## a-InGaO (In:Ga = 2:1), O atom (bonded to 3 In and 1 Ga; 3.55 Å from the defect) at interstitial H (charge -1; as a hydroxyl; nearest metals In at 2.1 Å, In at 2.4 Å, In at 2.4 Å, In at 2.7 Å and In at 2.8 Å)
LAK on r2SCAN geometries results
remark: such values missed their lab check; a learned potential made the glass; the structure isn't a minimum in HSE06; it may ionize in a larger cell; metals trap two of the electrons, and in HSE06 such forms are almost never as stable as charge +1
quadrupole coupling C_Q of ¹⁷O: 1.41 MHz

## a-InGaO (In:Ga = 1:2), O atom (bonded to 1 In and 2 Ga; 3.33 Å from the defect) at an O vacancy (charge 0; the missing O was bonded to 1 In and 3 Ga; nearest metals Ga at 1.6 Å, Ga at 1.7 Å, Ga at 2.3 Å, In at 2.7 Å and Ga at 3.2 Å)
HSE06 on r2SCAN geometries results
remark: such values missed their lab check; a learned potential made the glass
quadrupole coupling C_Q of ¹⁷O: 5.25 MHz